* tetragonal Cu5HgSe4Sn2Te4 (001) (space group P-42m): r²SCAN specific surface energy 0.3 J m⁻²